Task: estimate the r2SCAN+rVV10 result for MnCuOF2 (P-1, no. 2).
Answer: largest site-resolved magnetic moment 3.93 μ_B, saturation magnetisation μ_0M_s 0.80 T and E(lowest non-FM order) − E(FM) 4 meV per magnetic atom